DFT results

An iridium dopant on a silicon site (Ir_Si) in alpha-quartz silicon dioxide (space group P3221, #154) (total magnetic moment 2 μB for q = +1 and 3 μB for q = 0, metastable configuration at q = +1) was studied in r²SCAN (remark: this method missed its lab check), where its donor level (+1/0) above Ev equals 1.18 eV and its donor level (+1/0) below Ec equals 5.43 eV.

S adsorbed on free-standing single-layer GaS was studied in HSE06 (remark: the defect holds the carrier little better than the perfect sheet does; such values missed their lab check), where its double donor level (+2/+1) above Ev equals -0.24 eV, its double donor level (+2/+1) below Ec equals 3.48 eV and its Fermi-level position of the +2/+1 charge-state transition, with the vacuum level as zero equals -7.02 eV.

An interstitial boron atom (B_i) in ordered Hf0.5Zr0.5O2 (space group Cmmm, #65) was studied in HSE06 (remark: a lower state may be missing; the host's gap may be too narrow; this method missed its lab check), where its transition level (+3/−3) above Ev equals 4.62 eV and its transition level (+3/−3) below Ec equals 0.69 eV.

Interstitial Pd in rutile TiO2 (space group P42/mnm) was studied in DD-RSH-CAM (remark: a lower state may be missing; less sure for a partly filled d or f shell; this method missed its lab check), where its transition level (+4/+3) above Ev equals 2.08 eV, its transition level (+4/+3) below Ec equals 2.00 eV, its triple donor level (+3/+2) above Ev equals 2.36 eV, its triple donor level (+3/+2) below Ec equals 1.71 eV, its double donor level (+2/+1) above Ev equals 3.08 eV and its double donor level (+2/+1) below Ec equals 0.99 eV.